formula	system	method	remark	core-level Ir 4f7/2 binding energy (from the Fermi level, calibrated to one measured line) [eV]	core-level Ir 4f7/2 binding-energy shift (relative to the substrate's own line) [eV]
Ir(111) (clean surface)	surface Ir atom (bonded to 9 Ir, and to Cl and Al of the adsorbate; 0.1 Å above the adsorbate-free surface's top heavy atom) beside intact adsorbed AlMeCl2, coverage 0.98 per nm²	RPBE ΔSCF on r2SCAN+rVV10 geometries	its lab check passed, but had no case like this	60.57	-0.24